Simulation summary

crystal, space group, case, functional, remark, ⁶⁷Zn principal hyperfine coupling constant (smallest in magnitude) [MHz], ⁶⁷Zn HFC tensor eigenvalue of intermediate magnitude [MHz], largest-magnitude principal value of the ⁶⁷Zn hyperfine tensor [MHz]
wurtzite ZnO, P63mc, "In on Zn's site next to a vacancy of Zn, charge 0, spin 1/2, about C1 symmetry, nucleus: Zn with 4 O at 1.94 to 2.00 Å, 2.0 Å from the atom with the most spin", HSE06, the isotropic part lacks core polarization, -16.7, -17.6, -22.4
InGaZnO4, P2/m, "(Zn_Ga + Zn_Ga) complex, Ga and Zn ordered in rows, charge 0, spin 1, about C2h symmetry, nucleus: Zn with 5 O at 1.96 to 2.20 Å, 2.04 Å from the atom with the most spin, mean of 4 alike", HSE06, the isotropic part lacks core polarization, -6.31, -6.63, -7.51